Q: What does r2SCAN give for the scandium nickel silicide Sc3NiSi5 [Cmmm, no. 65]?
A: The density is 3.75 g/cm³, the energy above competing phases is 9 meV/atom, the cohesive energy is 5.18 eV/atom and the states at Fermi level is 0.37 per eV per atom.

Q: What does r2SCAN+rVV10 give for BiCdSbO6 [P312]?
A: The density is 7.48 g/cm³, the energy above competing phases is 75 meV/atom and the cohesive energy is 3.95 eV/atom.

Task: estimate the r2SCAN result for Zn2SnGeN4 [Pmn2_1, no. 31].
Answer: density 6.36 g/cm³, energy above competing phases 11 meV/atom and cohesive energy 3.86 eV/atom

Task: estimate the PBE result for antifluorite Mg2Sn [Fm-3m].
Answer: density 3.51 g/cm³, energy above competing phases -19 meV/atom, cohesive energy 2.25 eV/atom and states at Fermi level 0.09 per eV per atom
Measurements on it find a density of 3.59 g/cm³ (300 K, X-ray).